Computed values

- Ge3Y4 (I-43d), (211)-oriented surface: r2SCAN meta-GGA (remark: on the first side of (211), with the saddle 0.03 eV below the gas) H2 dissociation barrier starting from the gas-phase molecule at the r2SCAN level 0 eV
- chalcopyrite MgSiAs2 (I-42d), (102) surface: r2SCAN meta-GGA (remark: on (102), nearest to As and Si) H2 dissociation barrier starting from the gas-phase molecule at the r2SCAN level 0.45 eV, energy barrier for H2 dissociation from the molecularly adsorbed state (r²SCAN) 0.56 eV, E_TS for H2 dissociation in r2SCAN 0.45 eV